First-principles data

HSE06 predicts that Sr2MgGa3 [Cm] has a formation energy of -0.40 eV per atom.
HSE06 predicts that CuNi2O4 [I41/amd] has a formation energy of -0.94 eV per atom.
PBEsol gives a (1 0 5) slab of SrRu2Sb2 [I4/mmm] an electron work function of 3.66 eV.
r2SCAN gives Ta4NiAl [P4/mcc] a density of 13.70 g/cm3, a signed distance to the hull of all other phases (positive above) of 46 meV/atom, a cohesive energy of 6.91 eV per atom and a DOS(E_F) of 0.70 per eV per atom.
r2SCANh predicts that Ag4In4(TeO4)(SeO4)7 [Cm] has a formation energy of -0.89 eV per atom.
HSE06 gives Mg2ZnO3 [P-3m1] a theoretical min. direct gap of 5.14 eV.
HSE06 predicts that TlPSe2S [Immm] has a volume of 29.4 Å3/atom.
r2SCAN+rVV10 predicts that LiSnP [R-3m] has a density of 4.25 g/cm3, a signed distance to the hull of all other phases (positive above) of 8 meV/atom, a cohesive energy of 3.28 eV per atom and a DOS(E_F) of 0.06 per eV per atom.